Calculated properties

## Ba2LaAsO6 in Fm-3m
GGA-PBEsol results
density: 6.572 g/cm3
average distance from each atom to its closest neighbor: 2.135 angstrom
a: 8.391 angstrom
⟨dNN⟩ (As site, 6-fold coordination): 1.868 angstrom

## In2NI in P-6m2
r2SCAN+rVV10 results
density: 5.500 g/cm3
average distance from each atom to its closest neighbor: 2.574 angstrom
a: 3.666 angstrom
c: 19.22 angstrom
In-site bond distance averaged over the first neighbor shell: 2.345 angstrom

## luzonite-type In0.75Ga0.25As in P-43m, -3% [110] uniaxial strain
LDA results
density: 5.755 g/cm3
average distance from each atom to its closest neighbor: 2.502 angstrom
shortest Ga–neighbor distance in the first coordination shell: 2.442 angstrom
maximum distance from Ga to its first-shell neighbors: 2.461 angstrom
average strain perpendicular to the loading direction: 0.855 %

## TiTaRu2 in P4/mmm
GGA-PBEsol results
density: 12.10 g/cm3
average distance from each atom to its closest neighbor: 2.660 angstrom
a: 3.064 angstrom
c: 6.299 angstrom
⟨dNN⟩ (Ta site, 14-fold coordination): 2.878 angstrom

## Pt3Si7 in Im-3m
LDA results
density: 8.354 g/cm3
average distance from each atom to its closest neighbor: 2.460 angstrom
a: 8.535 angstrom
Si-site bond distance averaged over the first neighbor shell: 2.621 angstrom

## zincblende MgTe
r²SCAN results
density: 3.740 g/cm3
average distance from each atom to its closest neighbor: 2.798 angstrom
a: 6.462 angstrom
⟨dNN⟩ (Mg site, 4-fold coordination): 2.798 angstrom
measured: a = 6.42 Å (zincblende); MgTe (wurtzite, P63mc): density 3.86 g/cm³ (calculated (X-ray) density)

## CoFeB in Ima2
GGA-PBEsol results
density: 8.134 g/cm3
average distance from each atom to its closest neighbor: 2.104 angstrom
a: 4.150 angstrom
b-axis lattice constant: 4.975 angstrom
c: 4.967 angstrom
⟨dNN⟩ (Fe site, 15-fold coordination): 2.447 angstrom

## Fe2PdPt in P3m1
GGA-PBEsol results
density: 12.76 g/cm3
average distance from each atom to its closest neighbor: 2.597 angstrom
a: 2.674 angstrom
c: 8.686 angstrom
⟨dNN⟩ (Pt site, 12-fold coordination): 2.706 angstrom

## TiN, -3% [001] uniaxial strain
GGA-PBEsol results
density: 5.633 g/cm3
average distance from each atom to its closest neighbor: 2.040 angstrom
shortest Ti–neighbor distance in the first coordination shell: 2.040 angstrom
maximum distance from Ti to its first-shell neighbors: 2.114 angstrom
average strain perpendicular to the loading direction: 0.528 %
measured: unstrained TiN (NaCl type, Fm-3m): density 5.44 g/cm³

## In2GaYTe6 in P-6m2
GGA-PBEsol results
density: 5.613 g/cm3
average distance from each atom to its closest neighbor: 2.884 angstrom
a: 4.744 angstrom
c: 17.51 angstrom
⟨dNN⟩ (Y site, 5-fold coordination): 2.862 angstrom

## Sr2SnTiO6 in Pmm2
GGA-PBE results
density: 5.533 g/cm3
average distance from each atom to its closest neighbor: 2.104 angstrom
a: 4.027 angstrom
b-axis lattice constant: 8.002 angstrom
c: 4.078 angstrom
⟨dNN⟩ (Sr site, 12-fold coordination): 2.856 angstrom

## Co2PdPt in P21/m
GGA-PBEsol results
density: 13.48 g/cm3
average distance from each atom to its closest neighbor: 2.543 angstrom
a: 5.289 angstrom
b-axis lattice constant: 2.653 angstrom
c: 7.788 angstrom
∠(a, c) of the conventional cell: 109.1 °